Computed values

At the ωB97X-D3(BJ) level, gaseous SiCl3(iPr-amd) (name: trichloro(N,N'-diisopropylacetamidinato)silane) shows a smallest Cl-Si-N angle of 92 degrees, a largest Cl-Si-N angle of 165 degrees and a N-Si-N angle of 69 degrees.